{"formula": "clean (111) surface of copper", "case": "Cl atom (bonded to Si, and to Cu of the surface) of intact adsorbed SiMe3Cl, coverage = 1.14/nm2", "xc": "r2SCAN+rVV10", "bond length d(Cl-Si) [Å]": 2.12, "Cl–Cu(surf) bond length [Å]": 2.64, "height h above the top non-H atom of the adsorbate-free slab [Å]": 2.7}
{"formula": "argon–rubidium neutral-atom pair in isolation", "case": "classical trajectories on the repulsive branch of the lowest potential curve found, at the stated c.m. energy", "xc": "scalar-relativistic LDA", "remark": "not checked against measurements", "diffusion cross-section Q⁽¹⁾ at E = 100 eV [Å²]": 4.45, "diffusion cross-section Q⁽¹⁾ at E = 300 eV [Å²]": 2.51, "diffusion cross-section Q⁽¹⁾ at E = 1000 eV [Å²]": 1.19, "diffusion cross-section Q⁽¹⁾ at E = 3000 eV [Å²]": 0.568}
{"formula": "bare TiSi2 (001) substrate (C54 phase)", "case": "surface Ti atom (bonded to 8 Si, and to F of the adsorbate; 0.1 Å above the adsorbate-free surface's top heavy atom) beside reacted WF6 (split into F4W (on Si and Ti), F (on Si and Ti) and F (on Ti)), coverage = 0.64/nm2", "xc": "r2SCAN ΔSCF on r2SCAN+rVV10 geometries", "remark": "its lab check passed, but had no case like this; the thin slab distorts; the surface is metastable, as it has a lower form; its calibration, in a metal, may not carry over; other products may be lower", "Ti 2p3/2 core-level binding energy relative to EF (calibrated against one experimental peak) [eV]": 454.16}
{"formula": "InGaZnO4 (amorphous, quench rate = 3 K/ps)", "case": "O atom (of a hydroxyl; neighbours Zn at 1.96 Å (which has 4 O), In at 2.17 Å (6 O); H at 0.983 Å; 0.98 Å from the defect) at interstitial H (charge +1; as a hydroxyl; nearest metals Zn at 2.3 Å, Ga at 2.4 Å, In at 2.5 Å, In at 2.8 Å and Zn at 3.0 Å), 1 eV broadening, energies calibrated against the measured ZnO peak", "xc": "r2SCAN with a full core hole", "remark": "not checked against measurements; a learned potential made the glass; includes a lasting rearrangement of the glass", "cross section at the 1st of 2 maxima in the O K-edge NEXAFS spectrum [Mb]": 1.05, "O K-edge XANES peak height (absolute cross section, 2nd of 2 peaks) [Mb]": 1.66}
{"formula": "V_In + 3 H near the a-Al2O3/a-In3GaZn2O8 interface", "case": "2.3 Å from interface 1 on the amorphous In3GaZn2O8 side", "xc": "DFT-HSE06", "remark": "one site in one model; the defect moves or rebonds away from this site; not checked against measurements", "energy of reaction for passivation, atoms referenced to H2 molecules, Fermi energy at midgap of a-In3GaZn2O8 (negative = exothermic) [eV]": -6.48}
{"formula": "a-Ta2O5 slab with 4.7 surface OH per nm²", "case": "HfI4 adsorbed, 1.27 nm² periodic slab model", "xc": "transition-state theory on rev-vdW-DF2//r2SCAN+rVV10", "remark": "not checked against measurements; includes a surface proton's move; one patch of a glass that a learned potential made; the slab has a lower form", "Arrhenius activation energy Ea,des for desorption of the intact molecule, T = 250 °C [eV]": 2.13, "log10 of the molecular desorption rate constant in s⁻¹ at 150 °C": -7.4, "log10 of the molecular desorption rate constant in s⁻¹ at 250 °C": -2.5, "log10 of the molecular desorption rate constant in s⁻¹ at 350 °C": 0.7, "log10 of the molecular desorption rate constant in s⁻¹ at 450 °C": 3.1}
{"formula": "amorphous oxide of In and Zn in the atomic ratio 1:2", "case": "O atom (neighbours Zn at 1.96 Å (which has 4 O), In at 2.13 Å (5 O), Zn at 2.18 Å (5 O), In at 2.20 Å (5 O); 2.79 Å from the defect) at an O vacancy (charge +1; the missing O was bonded to 3 In and 2 Zn; nearest metals Zn at 1.8 Å, In at 2.2 Å, In at 2.4 Å, Zn at 2.5 Å and In at 2.7 Å)", "xc": "LAK on r2SCAN geometries", "remark": "not checked against measurements; a learned potential made the glass; it may ionize in a larger cell; this form is never the stable one in HSE06", "A_iso(¹⁷O) [MHz]": -43.8, "¹⁷O hyperfine tensor eigenvalue closest to zero [MHz]": -37.2, "intermediate-magnitude principal component of the oxygen-17 hyperfine interaction [MHz]": -37.3, "principal ¹⁷O HFCC (largest in magnitude) [MHz]": -56.8}
{"formula": "vapor-phase C2F5CH=CH2 splitting into neutral CF3CF2CHCH and H fragments", "case": "parent molecule: 3,3,4,4,4-pentafluoro-1-butene", "xc": "PBE0-D3(BJ)//ωB97X-D3(BJ)", "remark": "not checked against measurements", "bond dissociation energy (BDE) at 0 K [eV]": 4.65}
{"formula": "thermal atomic layer deposition of iridium on the Ir(111) surface from IrCp(C2H4)2 followed by N2H4", "case": "doses: 10 Pa for 2 s then 100 Pa for 10 s, with 5 s purges", "xc": "a mean-field microkinetic model on optB88-vdW//rev-vdW-DF2 (worse than guessing on published processes)", "remark": "this model missed its lab check; the model has no sink for the precursor's carbon, so any that stays limits growth; no growth of Ir, with solid C favoured; that may be false, as this functional puts deposition too far uphill", "net growth per cycle (GPC) of Ir at 100 °C [atoms/nm²]": 0.00, "net growth per cycle (GPC) of Ir at 200 °C [atoms/nm²]": 0.00, "net growth per cycle (GPC) of Ir at 300 °C [atoms/nm²]": 0.00}
{"formula": "6-atom Mo cluster on hydroxylated monoclinic HfO2(-111), with 2.3 terminal OH and 2.3 bridging OH per nm²", "case": "adsorption only, no surface reaction", "xc": "HSE06+D3(BJ)//r2SCAN+rVV10", "remark": "the same calculation in r2SCAN+rVV10 missed its lab check; rests on an intact structure that is metastable against reacting with the surface; the program warned about an electronic state; the flat form isn't level", "energy of the heaped or upright form less the flat-lying form [eV]": -1.86}
{"formula": "gas-phase ion-pair formation e⁻ + SnMe3(NH2) → SnMe3⁺ + NH2⁻ + e⁻", "xc": "ωB97M-V//ωB97X-D3(BJ)", "remark": "not checked against measurements", "thermodynamic threshold (T = 0 K) [eV]": 8.94}
{"formula": "N-doped amorphous In-Zn-O (one N_O, In:Zn = 1:1)", "case": "host O site with Zn/In/In/Zn neighbours originally at 1.96/2.09/2.14/2.22 Å", "xc": "HSE06 (relaxed in HSE06)", "remark": "a learned potential made the glass; not checked against measurements, and a related check on crystals missed; one site in one model; includes a lasting rearrangement of the glass", "charge-state transition level (+/0) under the CBM [eV]": 0.32, "charge-state transition level (+/-) referenced to the VBM [eV]": 1.84, "charge-state transition level (+/0) referenced to the VBM [eV]": 1.80}